DFT results

Compound; Space group; System; observed; Theory; Remark; Result
TiCo; Pnma; -; TiCo (Pm-3m): band gap 0 eV (a metal, no gap); LDA; -; computed energy band gap 0.00 eV
Ta2Zr4SiC4; C2/m, #12; -; -; vdW-DF-cx; -; density of states N(E) averaged over approximately E_F ± 0.4 eV 0.336 states/eV per atom
ordered Cd0.125Zn0.875Te; R3m, #160; -; -; r²SCAN; -; electron effective mass m* 0.11 m_e
CoIrZr2; R-3m, #166; -; -; HSE12s; -; V/N 17.5 Å³ per atom
MgFeRh4Al2; P4/mmm; -; -; PBEsol+DMFT; -; "largest local d moment surviving at long times in the paramagnet 2.995 μ_B; max. d-shell μ_inst 3.127 μ_B"
CoCu2Ca2O2S2; I4/mmm, #139; -; -; MACE-MPA-0 (machine-learned potential); doubtful: it relaxed to a cell whose proportions differ from the given one's by over 8%; V/N 14.6 Å³ per atom
BeCaPH; P3m1, #156; -; -; HSE06; -; E_f -0.84 eV atom⁻¹
CuAu3Re; C2/c, #15; (100)-plane biaxial strain: -2%; -; r²SCAN; -; net magnetization 0.43 μB/atom
Mg4Y3Sr; P4/mmm, #123; -; -; PET-OMat-S (machine-learned potential); -; E_f -0.05 eV atom⁻¹
Eu2SiN2O2; P-3m1, #164; keeping the Eu2CN2O2 lattice; -; PBEsol; -; "mean nearest-neighbour (NN) spacing 1.944 Å; mean distance d_avg of the 2 nearest atoms from the Si site 1.588 Å"
rock-salt yttrium monotelluride; Fm-3m, #225; -; -; PBEsol; without LO-TO splitting; highest-frequency Γ mode without LO–TO splitting 177 1/cm
Al5NbW2; I4/mmm, #139; -; -; PET-OMAD-S (machine-learned potential); -; "G_Hill 58.52 GPa; VRH Young's modulus 155.6 GPa; elastic stiffness coefficient c11 206.4 GPa; elastic stiffness coefficient c12 182.8 GPa; elastic stiffness coefficient c13 93.01 GPa; elastic stiffness coefficient c33 226.9 GPa"
B2 rhodium aluminide; Pm-3m, #221; (001)-plane biaxial strain: -1.5%; -; mBEEF; -; V/N 12.8 Å³ per atom
TiYH6; Fm-3m, #225; -; -; LDA; -; V/N 14.3 Å³ per atom
chalcopyrite cadmium germanium arsenide; I-42d, #122; -; a = 5.943, c = 11.217 Å (tetragonal), density 5.6 g/cm³ (crystalline state); PBEsol; -; "length of lattice vector a 5.950 Å; lattice parameter c 11.32 Å; theoretical density 5.548 g/cm^3; mean nearest-neighbour (NN) spacing 2.494 Å"
Mg2Sn2SbPAs2; P1; -; -; mBJ; -; computed energy band gap 1.17 eV